Simulation summary

MgLa2TlN (P4/mmm) by DFT-LDA => calculated bandgap energy 0.0 eV